Calculated properties

compound, system, functional, smallest-magnitude principal value of the ¹⁷O hyperfine tensor [MHz], ¹⁷O HFC principal value A_ii (second largest in magnitude) [MHz], largest-magnitude principal value of the ¹⁷O hyperfine tensor [MHz], core-polarization contribution to the ¹⁷O isotropic hyperfine coupling constant [MHz]
α-quartz SiO2, "yttrium atom occupying a silicon lattice site, charge 0, spin 1/2, about C1 symmetry, nucleus: O with 1 Si at 1.67 Å and 1 Y at 2.59 Å, with the most spin", HSE06, 88.7, 89.7, -311, 112
monoclinic HfO2, "chromium atom occupying a hafnium lattice site, charge -1, spin 3/2, about C1 symmetry, nucleus: O with 1 Cr at 2.09 Å and 3 Hf at 2.13 to 2.24 Å, 2.09 Å from the atom with the most spin", HSE06, 1.45, 1.63, 3.85, -0.31